{"formula": "KBBF (KBe2BO3F2)", "case": "neutral vacant beryllium site, calculated in a cell of 36 atoms", "xc": "GGA-PBE", "mean outward relaxation of the nearest neighbours around the defect [angstrom]": 0.162, "maximum host-atom displacement [angstrom]": 0.397}
{"formula": "NiTeSe", "sg": "P3m1", "case": "neutral Te vacancy, 27-atom cell", "xc": "r2SCAN+D3(BJ)", "mean outward relaxation of the nearest neighbours around the defect [angstrom]": 0.097, "maximum host-atom displacement [angstrom]": 0.106}
{"formula": "ordered Mg0.5Zn0.5O", "sg": "P4/mmm", "case": "neutral vacant zinc site, +3% biaxial strain in the (001) plane, 32-atom supercell", "xc": "GGA-PBE", "mean outward relaxation of the nearest neighbours around the defect [angstrom]": 0.156, "maximum host-atom displacement [angstrom]": 0.175}
{"formula": "GaAl6P7", "sg": "Cm", "case": "neutral P vacancy (site 6 of 7), 42-atom cell", "xc": "r2SCAN meta-GGA", "mean outward relaxation of the nearest neighbours around the defect [angstrom]": -0.167, "maximum host-atom displacement [angstrom]": 0.240}
{"formula": "ordered Sn0.375Si0.125Ge0.5", "sg": "Cm", "case": "neutral antisite tin on the silicon sublattice, calculated in a cell of 32 atoms", "xc": "r2SCAN meta-GGA", "mean outward relaxation of the nearest neighbours around the defect [angstrom]": 0.158, "maximum host-atom displacement [angstrom]": 0.214}
{"formula": "RhPt", "sg": "R-3m", "case": "neutral antisite rhodium on the platinum sublattice, calculated in a cell of 32 atoms", "xc": "GGA-PBEsol", "mean outward relaxation of the nearest neighbours around the defect [angstrom]": -0.018, "maximum host-atom displacement [angstrom]": 0.019}
{"formula": "Pt3S2Se4", "sg": "P-3m1", "case": "neutral vacant selenium site (site 1 of 2), calculated in a cell of 36 atoms", "xc": "PBE+D3(BJ)", "mean outward relaxation of the nearest neighbours around the defect [angstrom]": 0.011, "maximum host-atom displacement [angstrom]": 0.059}
{"formula": "L11 PtCu", "case": "neutral antisite platinum on the copper sublattice, calculated in a cell of 32 atoms", "xc": "GGA-PBE", "mean outward relaxation of the nearest neighbours around the defect [angstrom]": 0.025, "maximum host-atom displacement [angstrom]": 0.051}
{"formula": "WMo3Te8", "sg": "Pmm2", "case": "neutral Mo vacancy (site 1 of 3), 24-atom cell", "xc": "rVV10", "mean outward relaxation of the nearest neighbours around the defect [angstrom]": -0.053, "maximum host-atom displacement [angstrom]": 0.077}
{"formula": "W3Ge2Si4", "sg": "Fmm2", "case": "neutral vacant silicon site (next to 5 Si and 5 W), calculated in a cell of 27 atoms", "xc": "GGA-PBEsol", "mean outward relaxation of the nearest neighbours around the defect [angstrom]": -0.010, "maximum host-atom displacement [angstrom]": 0.165}
{"formula": "RuCoPd2Si8", "sg": "P2/m", "case": "neutral antisite silicon on the palladium sublattice (site 1 of 2), calculated in a cell of 24 atoms", "xc": "DFT-LDA", "mean outward relaxation of the nearest neighbours around the defect [angstrom]": 0.035, "maximum host-atom displacement [angstrom]": 0.056}
{"formula": "Ga2AsP", "sg": "P-4m2", "case": "neutral Ga vacancy (next to 4 P), 32-atom cell", "xc": "GGA-PBE", "mean outward relaxation of the nearest neighbours around the defect [angstrom]": -0.081, "maximum host-atom displacement [angstrom]": 0.099}
{"formula": "NiCuAl2", "sg": "P4/mmm", "case": "neutral antisite copper on the nickel sublattice, calculated in a cell of 32 atoms", "xc": "GGA-PBE", "mean outward relaxation of the nearest neighbours around the defect [angstrom]": 0.036, "maximum host-atom displacement [angstrom]": 0.036}
{"formula": "NbAsP", "sg": "C2/m", "case": "neutral antisite phosphorus on the arsenic sublattice, calculated in a cell of 36 atoms", "xc": "GGA-PBEsol", "mean outward relaxation of the nearest neighbours around the defect [angstrom]": -0.011, "maximum host-atom displacement [angstrom]": 0.048}
{"formula": "Mo6PtAl", "sg": "Pm-3", "case": "neutral vacant platinum site, calculated in a cell of 32 atoms", "xc": "GGA-PBEsol", "mean outward relaxation of the nearest neighbours around the defect [angstrom]": -0.054, "maximum host-atom displacement [angstrom]": 0.055}
{"formula": "ordered AlAs0.5P0.5", "sg": "P3m1", "case": "neutral vacant aluminum site (next to 1 As and 3 P), calculated in a cell of 32 atoms", "xc": "DFT-LDA", "mean outward relaxation of the nearest neighbours around the defect [angstrom]": -0.021, "maximum host-atom displacement [angstrom]": 0.382}
{"formula": "Ga2AlPAs2", "sg": "I-4m2", "case": "neutral antisite aluminum on the phosphorus sublattice, +2% biaxial strain in the (001) plane of the ordered structure, 30-atom supercell", "xc": "GGA-PBE", "mean outward relaxation of the nearest neighbours around the defect [angstrom]": 0.094, "maximum host-atom displacement [angstrom]": 0.171}
{"formula": "Y6AlGaC2", "sg": "Fm-3m", "case": "neutral Y vacancy, 30-atom cell", "xc": "r2SCAN meta-GGA", "mean outward relaxation of the nearest neighbours around the defect [angstrom]": 0.144, "maximum host-atom displacement [angstrom]": 0.144}
{"formula": "InAl5N6", "sg": "Cm", "case": "neutral Al vacancy (site 2 of 5), 24-atom cell", "xc": "GGA-PBEsol", "mean outward relaxation of the nearest neighbours around the defect [angstrom]": 0.240, "maximum host-atom displacement [angstrom]": 0.331}
{"formula": "Ga4PAs2Sb", "sg": "P3m1", "case": "neutral vacant gallium site (next to 1 As and 3 Sb), calculated in a cell of 32 atoms", "xc": "GGA-PBE", "mean outward relaxation of the nearest neighbours around the defect [angstrom]": -0.338, "maximum host-atom displacement [angstrom]": 0.368}
{"formula": "Nb2Si3C5", "sg": "Cm", "case": "neutral vacant silicon site (site 2 of 2), calculated in a cell of 30 atoms", "xc": "r2SCAN meta-GGA", "mean outward relaxation of the nearest neighbours around the defect [angstrom]": 0.310, "maximum host-atom displacement [angstrom]": 0.320}
{"formula": "GaAl5N3As3", "sg": "P3m1", "case": "neutral vacant nitrogen site (site 2 of 3), calculated in a cell of 48 atoms", "xc": "r2SCAN meta-GGA", "mean outward relaxation of the nearest neighbours around the defect [angstrom]": -0.074, "maximum host-atom displacement [angstrom]": 0.578}
{"formula": "Ag2GaAlSe4", "sg": "I-4", "case": "neutral vacant aluminum site, calculated in a cell of 32 atoms", "xc": "GGA-PBEsol", "remark": "doubtful", "mean outward relaxation of the nearest neighbours around the defect [angstrom]": -0.247, "maximum host-atom displacement [angstrom]": 0.375}
{"formula": "Ag2GaVTe4", "sg": "I-4", "case": "neutral vacant silver site (site 2 of 2), calculated in a cell of 32 atoms", "xc": "DFT-LDA", "mean outward relaxation of the nearest neighbours around the defect [angstrom]": -0.206, "maximum host-atom displacement [angstrom]": 0.222}
{"formula": "CdSn2Te3", "sg": "P-3m1", "case": "neutral Sn-on-Cd antisite, 24-atom cell", "xc": "r2SCAN meta-GGA", "mean outward relaxation of the nearest neighbours around the defect [angstrom]": 0.062, "maximum host-atom displacement [angstrom]": 0.064}
{"formula": "NbMoS2Se2", "sg": "P3m1", "case": "neutral Se vacancy (next to 3 Nb), 24-atom cell", "xc": "r2SCAN+D3(BJ)", "mean outward relaxation of the nearest neighbours around the defect [angstrom]": 0.148, "maximum host-atom displacement [angstrom]": 0.373}
{"formula": "O3-NaTiO2", "sg": "R-3m", "case": "neutral antisite titanium on the sodium sublattice, calculated in a cell of 28 atoms", "xc": "GGA-PBE", "mean outward relaxation of the nearest neighbours around the defect [angstrom]": -0.078, "maximum host-atom displacement [angstrom]": 0.142}
{"formula": "double perovskite Sr2NiMoO6", "sg": "I4/m", "case": "neutral vacant strontium site, calculated in a cell of 40 atoms", "xc": "GGA-PBEsol", "mean outward relaxation of the nearest neighbours around the defect [angstrom]": 0.053, "maximum host-atom displacement [angstrom]": 0.170}
{"formula": "Li2CdZnP2", "sg": "R3m", "case": "neutral vacant zinc site, calculated in a cell of 24 atoms", "xc": "GGA-PBE", "mean outward relaxation of the nearest neighbours around the defect [angstrom]": 0.092, "maximum host-atom displacement [angstrom]": 0.247}
{"formula": "FeNiSb2S2", "sg": "Pm", "case": "neutral vacant sulfur site (next to 1 Fe, 2 Ni and 1 Sb), calculated in a cell of 24 atoms", "xc": "GGA-PBE", "remark": "doubtful", "mean outward relaxation of the nearest neighbours around the defect [angstrom]": 0.011, "maximum host-atom displacement [angstrom]": 0.410}
{"formula": "InGa2Al3As6", "sg": "P1", "case": "neutral antisite indium on the aluminum sublattice (site 3 of 3), calculated in a cell of 24 atoms", "xc": "GGA-PBE", "mean outward relaxation of the nearest neighbours around the defect [angstrom]": 0.126, "maximum host-atom displacement [angstrom]": 0.169}
{"formula": "ordered GaSe0.75S0.25", "sg": "P3m1", "case": "neutral antisite selenium on the sulfur sublattice, calculated in a cell of 32 atoms", "xc": "PBE+D3(BJ)", "mean outward relaxation of the nearest neighbours around the defect [angstrom]": 0.037, "maximum host-atom displacement [angstrom]": 0.037}